Calculated properties

Calculations on post-perovskite MgGeO₃ (+2% (010) biaxial strain) with r2SCAN yield a maximum first-shell Ge–neighbour separation r_max of 1.925 Å and a relative change in the (010) interplanar spacing of -0.825 %.